Calculated properties

TiGe7O16 (Fmmm) | HSE | magnetic moment per atom 0.0 μ_B/atom
MnTi2O5 (Cc) | r2SCAN+U | calculated band gap E_g 2.1 eV
Th2InN (P4/nmm) | r²SCAN | bulk modulus B 79 GPa
La4LuBiV6O24 (F222) | r²SCAN | volume 15 Å³ per atom
CsTlZnSiTe4 (C2/c) | Boltzmann equation in r2SCAN | coherence fraction κ_C/(κ_P + κ_C) at room temperature from r2SCAN BTE calculations 52.41 % | average phonon linewidth-to-frequency ratio at room temperature from the Boltzmann transport equation with r2SCAN 6.35 %
Al4As2S3 (Cmc21) | HSE | calculated direct gap E_g^dir 3.80 eV
W2CuGaAl4 (Pmm2) | r²SCAN | volume 14 Å³ per atom
Bi4Ti3O12 (R-3) | r²SCAN | elastic shear modulus 81 GPa | Young's modulus E 206 GPa
V6GaAs (F4132) | r2SCAN+rVV10 | highest zone-centre vibrational wavenumber excluding the longitudinal-optical (LO) shift 285 cm⁻¹
As2Se3 (C2/m) | HSE06 with spin-orbit coupling where it matters, averaged at 300 K, over all directions | average hole effective mass (HSE06) 0.61 m_0
V2O3F (P4/m) | r2SCAN+U | elastic shear modulus 36 GPa | Young's modulus E 95 GPa
Cu15In4CrS20 (I-4) | r2SCAN+rVV10 | volume 19 Å³ per atom
ZrNbGe (I4/mmm) | GGA-PBEsol | magnetic moment per atom 0.0 μ_B/atom
ZrNbO3N (P21) | HSE | high-frequency dielectric constant ε_∞ 6.07 | lowest optical phonon frequency at Γ 137 cm⁻¹ | highest optical phonon frequency for q → 0 including the nonanalytic term 822 cm⁻¹
CsAlO2 (Cmce) | r2SCAN0 | static relative permittivity 7
ScRe2C2 (R-3m) | r²SCAN | formation enthalpy -0.2 eV per atom
Gd2CrTaO7 (Imma) | r2SCAN+U | formation enthalpy -3.4 eV per atom
ZnAl2GeN4 (I-42m), temperature: 300 | Boltzmann equation in PET-MAD, on a structure that the potential relaxed and DFT didn't | wave-like tunneling fraction of κ_L at room temperature from the Boltzmann transport equation with a machine learning potential 0.24 % | four-phonon scattering rate normalized to the total rate for heat-carrying phonons at room temperature (BTE with MLP force constants) 2.3 % | MLIP-BTE mean free path Λ_50 at 50% thermal conductivity accumulation at room temperature 330.0 nm | lattice thermal conductivity κ_a at room temperature (Boltzmann transport, ML potential) 88.04 W m-1 K-1 | lattice thermal conductivity along the b axis at room temperature from the Boltzmann transport equation with a machine-learning potential 88.04 W m-1 K-1 | κ_L along c at room temperature (MLIP-BTE) 73.91 W m-1 K-1
Hg3Cd3In (I4mm) | r2SCAN, from the Fermi surface | direction-averaged plasma frequency 7.22 eV
LiVO3 (R3c) | r²SCAN | static relative permittivity 19 [observed: LiVO3 (C2/c): static permittivity 20 (single crystal, along Z)]
Cs2K4Pd3C6 (C2221) | HSE | calculated direct gap E_g^dir 2.35 eV
LuSc2N2 (P-3m1) | r2SCAN+D4 | elastic shear modulus 79 GPa | Young's modulus E 197 GPa
Bi2OF4 (P21/m) | HSE | calculated direct gap E_g^dir 5.24 eV
NiPd3Si4 (P21/m) | r²SCAN | density 7.22 g cm⁻³ | decomposition energy (negative if stable) 37 meV/atom | cohesive energy 4.93 eV per atom | N(E_F) 0.26 per eV per atom
VB2O4 (C2/c) | r2SCAN+U | formation enthalpy -2.5 eV per atom
CoTaO4 (I41md), spin-unpolarized | r2SCAN+U | formation enthalpy -2.3 eV per atom
CuMg30AlO32 (P4/mmm) | HSE | calculated band gap E_g 3.6 eV
Co2Si3P (P-4m2) | r²SCAN | volume 12 Å³ per atom
Al5C3N (P63/mmc) | r²SCAN | bulk modulus B 180 GPa
Li13Mg3Pd5Ge5Te3 (R3m) | r2SCAN+rVV10 | bulk modulus B 55 GPa
Co21Ge2B6 (Fm-3m) | r²SCAN | density 8.59 g cm⁻³ | decomposition energy (negative if stable) 27 meV/atom | cohesive energy 5.08 eV per atom | N(E_F) 0.78 per eV per atom
chalcopyrite CuGaS2 (I-42d), carriers: both | full matrix elements in PBEsol, on HSE06's bands | electron mobility calculated with full electron–phonon matrix elements 900 cm² V⁻¹ s⁻¹ | μ_p (full-matrix-element calculation) 100 cm² V⁻¹ s⁻¹